DFT results

According to HSE06 with spin-orbit coupling where it matters, at 300 K, ScAl7N8 (Cm) has a density-of-states mass of the electrons in HSE06 of 0.31 mₑ.
At the HSE06 with spin-orbit coupling where it matters, at 300 K level, ordered Mg0.8Cd0.2O (R-3m, no. 166) shows a density-of-states mass of the electrons in HSE06 of 0.49 mₑ.
According to HSE06 with spin-orbit coupling where it matters, at 300 K, BeSiN2 (Pmc21) has a density-of-states mass of the electrons in HSE06 of 0.47 mₑ.
According to HSE06 with spin-orbit coupling where it matters, at 300 K, Sn3Sc4O12 (P-1, no. 2) (carriers: electrons) has a density-of-states mass of the electrons in HSE06 of 0.49 mₑ.
According to HSE06 with spin-orbit coupling where it matters, at 300 K, Y2Zr2O7 (Fd-3m) has a density-of-states mass of the electrons in HSE06 of 0.73 mₑ.
At the HSE06 with spin-orbit coupling where it matters, at 300 K level, α-GaPO4 shows a density-of-states mass of the electrons in HSE06 of 0.51 mₑ.
At the HSE06 with spin-orbit coupling where it matters, at 300 K level, Zn3Mg4O7 (C2/m, no. 12) shows a density-of-states mass of the electrons in HSE06 of 0.31 mₑ.
According to HSE06 with spin-orbit coupling where it matters, at 300 K, TeSe3O (P1, no. 1) has a density-of-states mass of the electrons in HSE06 of 1.91 mₑ.